According to PBEsol on rescaled r2SCAN geometries, the B–vacancy complex in cubic platinum (Pt) [Fm-3m] (vacancy creation plus B insertion beside 5 Pt, B$_{2}$H$_{6}$ dissociating to supply B and give off H$_{2}$) (remark: not checked against measurements; run without spin, though r2SCAN would give the crystal moments) has a solution energy E$_{sol}$ excluding zero-point energy of 0.45 eV and an energy of dissolution (r2SCAN ZPVE included) of 0.12 eV.

According to RPBE on r2SCAN geometries, an extra Sb atom in amorphous W2N (relaxed from the largest voids, mean over sites) (remark: not checked against measurements; a learned potential made the glass; the glass settled further at some sites) has a solution energy referenced to bulk Sb of 0.80 eV.

According to r2SCAN on r2SCAN+rVV10 geometries, one HF molecule in SiO$_{2}$ (amorphous, densified) (min.-energy site, 1 cell, d(center–nearest atom) = 2.47 Å in pristine glass, min. contact d(H···O) = 1.57 Å) (remark: not checked against measurements; the glass is a bond-switching model) has a binding energy of the dissolved species in the host (free gas as zero, negative if bound) of -0.29 eV.

At the RPBE on rescaled r2SCAN geometries level, the F–vacancy complex in cubic metallic rhodium (Rh) [Fm-3m] (vacancy creation plus F insertion beside 9 Rh, HF dissociating to supply F and give off H$_{2}$) (remark: not checked against measurements) shows a solution energy E$_{sol}$ excluding zero-point energy of 4.03 eV and an energy of dissolution (r2SCAN ZPVE included) of 3.95 eV.

At the r2SCAN level, one N atom captured by the Si monovacancy in cubic trinickel silicide (Ni$_{3}$Si) [Pm-3m] (N adjacent to 1 Si and 4 Ni, including the cost of creating the Si vacancy, relative to gas-phase N$_{2}$ and pure silicon) (remark: not checked against measurements) shows a solution energy E$_{sol}$ excluding zero-point energy of 4.55 eV and a dissolution energy including zero-point vibrational energy of 4.58 eV.

According to r2SCAN on r2SCAN+rVV10 geometries, one HF molecule in amorphous carbon hydrogenated to 36 at.% H (model composition C$_{96}$H$_{54}$) (min.-energy site, 1 cell, d(center–nearest atom) = 2.6 Å in pristine glass, min. contact d(H···C) = 1.90 Å) (remark: not checked against measurements; the glass is a bond-switching model) has a binding energy of the dissolved species in the host (free gas as zero, negative if bound) of -0.47 eV.

According to r2SCAN+rVV10 on r2SCAN geometries, an interstitial Zn in organosilicate glass (SiCOH), CH3/Si = 1/3 (defect charge +2, E$_{F}$ at mid-gap, mean over cells (lowest-energy site in each)) (remark: not checked against measurements; the glass is a bond-switching model) has a solution energy referenced to bulk Zn of 3.29 eV and a solution energy referenced to the isolated Zn atom of 1.61 eV.

At the optB86b-vdW on r2SCAN geometries level, Mo$_\text{Hf}$ in cubic hafnium mononitride (HfN) [Fm-3m] (rich limits from the elemental reference phases or the onset of spontaneous vacancy formation, neglecting secondary compound phases) (remark: not checked against measurements) shows a solution energy of Mo under Hf-rich conditions, relative to bulk Mo of 2.44 eV and a solution energy of Mo under N-rich conditions, relative to bulk Mo of 0.78 eV.

According to RPBE on r2SCAN geometries, Ni$_\text{C}$ in cubic tantalum monocarbide (TaC) [Fm-3m] (rich limits from the elemental reference phases or the onset of spontaneous vacancy formation, neglecting secondary compound phases) (remark: not checked against measurements) has a solution energy of Ni under Ta-rich conditions, relative to bulk Ni of 1.99 eV and a solution energy of Ni under C-rich conditions, relative to bulk Ni of 2.41 eV.

According to r2SCAN, one extra Mg atom in phosphosilicate glass whose P:Si atomic ratio is 1:8 (net charge 0, mean of per-cell minimum-energy sites) (remark: not checked against measurements; the glass is a bond-switching model) has a solution energy referenced to bulk Mg of -1.42 eV and a solution energy referenced to the isolated Mg atom of -3.13 eV.

At the PBEsol on r2SCAN geometries level, one Cu atom inserted into a silicon-rich a-SiN:H network containing 13% hydrogen (net charge 0, mean of per-cell minimum-energy sites) (remark: not checked against measurements; the glass is a bond-switching model; the guest binds to a flaw of the glass in some cells) shows a solution energy referenced to bulk Cu of 1.83 eV and a solution energy referenced to the isolated Cu atom of -2.24 eV.

According to PBEsol on r2SCAN geometries, Cu on C's site in Ta2C [P-3m1] (remark: not checked against measurements) has a solution energy of Cu relative to bulk Cu and diamond of 5.87 eV.